{"formula": "surface reaction CH2CCH(ads) + O(ads) → CHCCH(ads) + OH(ads) on Ru(10-11)", "xc": "r²SCAN+rVV10//rev-vdW-DF2", "remark": "not checked against measurements", "ΔE_rxn (species adsorbed separately) [eV]": 0.11}
{"formula": "MoOI3(ads) → MoOI2(ads) + I(ads) on the Mo(110) surface", "xc": "rev-vdW-DF2", "remark": "this method puts whole depositions too far uphill", "ΔE_rxn (species adsorbed separately) [eV]": -0.24}